According to LAK on r2SCAN geometries, an O atom (bonded to 1 In and 3 Zn; 2.57 Å from the defect) at an O vacancy (charge 0; the missing O was bonded to 2 In and 1 Zn; nearest metals Zn at 1.7 Å, In at 1.9 Å, In at 2.4 Å, Zn at 2.9 Å and Zn at 3.1 Å) in amorphous InGaZnO4 (cooled at 270 K/ps) (remark: such values missed their lab check; a learned potential made the glass) has a ¹⁷O C_Q of -2.42 MHz.